Cu4 Ni7 Zn1 in #2 by r2SCAN => stiffness matrix element C45 1.2 GPa, stiffness matrix element C46 -34.9 GPa, stiffness matrix element C56 -0.1 GPa
Ga1 In1 S3 Se1 Zn1 in #1 by r2SCAN => stiffness matrix element C11 60.7 GPa, stiffness matrix element C12 29.6 GPa, stiffness matrix element C13 35.9 GPa, stiffness matrix element C22 61.4 GPa, stiffness matrix element C23 36.1 GPa, stiffness matrix element C33 64.3 GPa
Ti3NbB4 in Amm2 by r2SCAN => stiffness matrix element C11 544 GPa, stiffness matrix element C12 102 GPa, stiffness matrix element C13 83.2 GPa, stiffness matrix element C22 451 GPa, stiffness matrix element C23 122 GPa, stiffness matrix element C33 459 GPa
UVN2 in Pnma by r2SCAN => stiffness matrix element C11 431 GPa, stiffness matrix element C12 113 GPa, stiffness matrix element C13 163 GPa, stiffness matrix element C22 395 GPa, stiffness matrix element C23 115 GPa, stiffness matrix element C33 350 GPa
Be3 O8 P2 in #15 by r2SCAN => stiffness matrix element C46 8.6 GPa
AuGa in Pnma by r2SCAN => stiffness matrix element C44 50.5 GPa, stiffness matrix element C55 45.9 GPa, stiffness matrix element C66 41.0 GPa
Ti3 Zn5 in #65 by r2SCAN => stiffness matrix element C44 74.6 GPa, stiffness matrix element C55 77.8 GPa, stiffness matrix element C66 89.0 GPa
B10 Ba2 H2 Na2 O19 in #5 by r2SCAN => stiffness matrix element C46 -3.6 GPa
Dy2 O14 S1 Te4 in #2 by r2SCAN => stiffness matrix element C44 32.7 GPa, stiffness matrix element C55 23.5 GPa, stiffness matrix element C66 20.8 GPa, stiffness matrix element C14 0.5 GPa, stiffness matrix element C15 4.0 GPa, stiffness matrix element C16 3.3 GPa
Cu5 La2 Ni5 in #47 by r2SCAN => stiffness matrix element C11 239 GPa, stiffness matrix element C12 86.0 GPa, stiffness matrix element C13 89.3 GPa, stiffness matrix element C22 184 GPa, stiffness matrix element C23 101 GPa, stiffness matrix element C33 194 GPa
Ge2 Hf1 Ti1 V2 in #107 by r2SCAN => stiffness matrix element C11 185 GPa, stiffness matrix element C12 140 GPa, stiffness matrix element C13 79.5 GPa, stiffness matrix element C33 312 GPa, stiffness matrix element C44 92.0 GPa, stiffness matrix element C66 154 GPa
As2 Mn3 in #36 by r2SCAN => stiffness matrix element C44 29.2 GPa, stiffness matrix element C55 30.7 GPa, stiffness matrix element C66 29.3 GPa
Zr5Ti in Amm2 by r2SCAN => stiffness matrix element C11 171 GPa, stiffness matrix element C12 67.7 GPa, stiffness matrix element C13 62.6 GPa, stiffness matrix element C22 159 GPa, stiffness matrix element C23 62.4 GPa, stiffness matrix element C33 160 GPa
B6 Ta2 Ti3 in #65 by r2SCAN => stiffness matrix element C11 572 GPa, stiffness matrix element C12 104 GPa, stiffness matrix element C13 150 GPa, stiffness matrix element C22 543 GPa, stiffness matrix element C23 125 GPa, stiffness matrix element C33 470 GPa
Al5 Fe6 V1 in #10 by r2SCAN => stiffness matrix element C44 127 GPa, stiffness matrix element C55 76.9 GPa, stiffness matrix element C66 128 GPa, stiffness matrix element C15 -8.7 GPa, stiffness matrix element C25 3.8 GPa, stiffness matrix element C35 -1.5 GPa
C7H7MgNO6 in #15 by r²SCAN+rVV10 => stiffness matrix element C44 11.0 GPa, stiffness matrix element C55 7.8 GPa, stiffness matrix element C66 35.9 GPa, stiffness matrix element C15 -1.2 GPa, stiffness matrix element C25 -0.6 GPa, stiffness matrix element C35 2.9 GPa
Ni1 W1 in #11 by r2SCAN => stiffness matrix element C11 525 GPa, stiffness matrix element C12 173 GPa, stiffness matrix element C13 183 GPa, stiffness matrix element C22 456 GPa, stiffness matrix element C23 217 GPa, stiffness matrix element C33 420 GPa
Sc5Rh6Al in Immm by r2SCAN => stiffness matrix element C11 248 GPa, stiffness matrix element C12 106 GPa, stiffness matrix element C13 123 GPa, stiffness matrix element C22 262 GPa, stiffness matrix element C23 105 GPa, stiffness matrix element C33 250 GPa
Sc2 Si4 Y1 in #71 by r2SCAN => stiffness matrix element C44 57.4 GPa, stiffness matrix element C55 51.2 GPa, stiffness matrix element C66 97.0 GPa
Ag1 La1 Pd1 Y1 in #38 by r2SCAN => stiffness matrix element C44 16.1 GPa, stiffness matrix element C55 24.5 GPa, stiffness matrix element C66 25.4 GPa
Ag1 Bi1 O2 in #11 by r²SCAN+rVV10 => stiffness matrix element C46 -1.3 GPa
BaV(AsO4)2 in C2/m by r²SCAN+U => stiffness matrix element C46 -10.6 GPa
Ge1 P1 Sc4 Te2 in #10 by r2SCAN => stiffness matrix element C44 60.5 GPa, stiffness matrix element C55 60.0 GPa, stiffness matrix element C66 53.2 GPa, stiffness matrix element C15 -14.9 GPa, stiffness matrix element C25 15.0 GPa, stiffness matrix element C35 0.1 GPa
Bi1 Cr1 F6 in #148 by r²SCAN+U => stiffness matrix element C15 -12.1 GPa